Calculated properties

Calculations on the band of the Hf-Cl stretch of Cl bonded to Hf (one mode per cell) at the reacting site after the step (O)2HfCl2* + H2O → (O)2HfCl(OH)* + HCl (earlier: HfCl4 binds at O-H and loses Cl as HCl, then the grafted group loses Cl as HCl to another O-H) on hydroxylated (-111) face of monoclinic-phase HfO2 with singly coordinated OH at 2.3 nm⁻² and bridging OH at 2.3 nm⁻² (lateral cell size 1.3 nm²) with GGA-PBEsol (remark: not checked against measurements; the product may have lower forms; less sure, as it couples to atoms that were held) yield an infrared intensity (per cell, field normal to the surface) of 11 km/mol. Calculations on the band of the bend of OH bonded to Si (mixed with the motion of the slab's own bonds; the higher in wavenumber of 2 such; 2 modes per cell) at the reacting site before the step O-H* + SiMe3Cl → O-SiMe2Cl* + CH4 on α-cristobalite SiO2(101) surface with 4.9 single silanol groups per nm² (lateral cell size 1.6 nm²) with rev-vdW-DF2 (remark: not checked against measurements) yield an infrared intensity (per cell, field normal to the surface) of 27 km/mol. With rev-vdW-DF2, we obtain for the band of the antisymmetric Hf-Cl stretch of Cl bonded to Hf (2 modes per cell) at the reacting site after the step Si-H* + HfCl4 → Si-HfCl3* + HCl on Si(100)-(2×1):H with one H bonded to each Si of every dimer (lateral cell size 1.2 nm²) (remark: not checked against measurements; the product may have lower forms) an infrared intensity (per cell, field normal to the surface) of 0.7 km/mol. Calculations on the band of the symmetric C-H stretch of CH3 bonded to Si (2 modes per cell) at the reacting site after the step N-H* + SiMe2(NMe2)2 → N-SiMe2(NMe2)* + HNMe2 on (0001) face of beta-Si3N4 carrying 6.0 NH2 sites and 6.0 NH sites per nm² (lateral cell size 1.5 nm²) with GGA-PBEsol (remark: not checked against measurements; the product may have lower forms; rough, from few k-points) yield an infrared intensity (per cell, summed over both in-plane directions) of 6.8 km/mol.